Simulation summary

At the r²SCAN level, In4GaAs5 (space group I-4, #82) shows a ΔE_f of -0.40 eV per atom.
According to r²SCAN, Sr4CdInAg8Ga6 (space group I-42m, #121) has a ΔE_f of -0.31 eV per atom.
According to BLYP, Cu2Pd4AuSn (space group Amm2, #38) (remark: doubtful: it includes the strain energy of another functional's geometry) has a ΔE_f of -0.15 eV per atom.
According to r²SCAN, ZrTiNbN3 (space group C2/c, #15) has a ΔE_f of -1.65 eV per atom.
At the HSE level, Mo5WGe6Si6 (space group Amm2) (remark: doubtful: it includes the strain energy of another functional's geometry) shows a ΔE_f of -0.31 eV per atom.
According to HSE06+D3(BJ), a 2D sheet of Bi2In2Sb2Te9 (space group Cm, #8) (thickness 1 layer) (remark: doubtful: it includes the strain energy of another functional's geometry) has a ΔE_f of -0.11 eV per atom.
At the WC level, K2CoF6 (space group Fm-3m, #225) (remark: doubtful: it includes the strain energy of another functional's geometry) shows a ΔE_f of -2.27 eV per atom.
According to r²SCAN+D3(BJ), Sr3CaPd4Cu2Ge6 (space group Cm, #8) (remark: doubtful: it includes the strain energy of another functional's geometry) has a ΔE_f of -0.64 eV per atom.
According to optB86b-vdW, Au2GaSb (space group I-42d) (remark: doubtful: it includes the strain energy of another functional's geometry) has a ΔE_f of -0.02 eV per atom.
According to r²SCAN, Mg3RuPd2Ge3 (space group P-62m) has a ΔE_f of -0.45 eV per atom.
At the SevenNet-l3i5 (machine-learned potential) level, HfZrTaTiO8 (space group P2, #3) shows a ΔE_f of -3.14 eV per atom.
According to GGA-PBEsol, Ti3Rh3Pt3CuPd2 (space group P-1, #2) has a ΔE_f of -0.73 eV per atom.
At the SevenNet-l3i5 (machine-learned potential) level, Mg5Pt2 (space group C2/c, #15) shows a ΔE_f of -0.63 eV per atom.
According to rVV10, InSn (space group P-6m2, #187) (remark: doubtful: it includes the strain energy of another functional's geometry) has a ΔE_f of 0.07 eV per atom.
At the HSE level, Cs4Sn3PbBr12 (space group I4/m, #87) shows a ΔE_f of -1.38 eV per atom.
According to GGA-PBEsol, LaZnSi (space group P63/mmc) has a ΔE_f of -0.66 eV per atom.
At the PET-MAD-S 1.6 (machine-learned potential) level, Hf2ZrC2N (space group P-3m1) shows a ΔE_f of -1.45 eV per atom.
According to GGA-PBEsol, TaNb3Sn2O12 (space group P1, #1) has a ΔE_f of -2.47 eV per atom.
At the SevenNet-l3i5 (machine-learned potential) level, Zn2SiGeAs4 (space group Ama2, #40) shows a ΔE_f of -0.16 eV per atom.
At the PET-MAD-S 1.6 (machine-learned potential) level, Sc8Sn2SeS5 (space group Immm) shows a ΔE_f of -1.66 eV per atom.
According to DFT-LDA, BaNb2O6 (space group Pbam) (remark: doubtful: it includes the strain energy of another functional's geometry) has a ΔE_f of -3.13 eV per atom.
According to GGA-PBEsol, Bi2Si3O9 (space group P63/m, #176) has a ΔE_f of -2.32 eV per atom.
At the PET-OMat-S (machine-learned potential) level, ScPdCu2Ni2 (space group Imm2, #44) shows a ΔE_f of -0.37 eV per atom.
According to PET-OMat-S (machine-learned potential), SnSi7C8 (space group Fmm2, #42) has a ΔE_f of -0.10 eV per atom.